TaS$_{2}$ (tantalum disulfide) [R-3m, #166] was studied in vdW-DF-cx, where its electronic density of states near the Fermi level (within about 0.2 eV) equals 0.503 states/eV per atom and its average electron speed at the Fermi level equals 5.194 10⁵ m/s.